Computed values

PbCdS$_{2}$ in P3m1
functional: PET-MAD-S 1.6 (machine-learned potential)
volume: 29.9 Å³/atom

Pb$_{2}$Nd$_{2}$ZnW$_{2}$O$_{12}$ in R$\bar{3}$
functional: HSE
largest spin moment on one atom: 2.826 μB